Simulation summary

crystal; symmetry; system; functional; remark; formation energy [eV/atom]; expt.
orthorhombic ordered Sn0.125Ge0.25Si0.625; Amm2; -; r²SCAN; -; 0.1; -
trigonal ScGaS3; P3m1; sheet, 1 layer; PET-OMat-S+D3(BJ) (machine-learned potential); -; -1.3; -
monoclinic WMoS2Te2; Cm; -; PET-OMAD-S+D3(BJ) (machine-learned potential); -; -0.6; -
rhombohedral ZnSiN2; R3m; -; vdW-DF-cx; doubtful: it includes the strain energy of another functional's geometry; -0.8; -
rhombohedral MgSiO3; R32; -; MS2; doubtful: it includes the strain energy of another functional's geometry; -2.6; MgSiO3 (enstatite, Pbca): formation enthalpy -1545.1 kJ/mol, or -3.2028 eV/atom (298 K)
hexagonal HfWN2; P-6m2; -; r2SCAN+rVV10; doubtful: it includes the strain energy of another functional's geometry; -1.1; -
orthorhombic Cd2HgSTe2; Imm2; -; PET-OMat-S+D3(BJ) (machine-learned potential); -; -0.3; -
rhombohedral Ca2N; R-3m; -; PBE; -; -0.7; -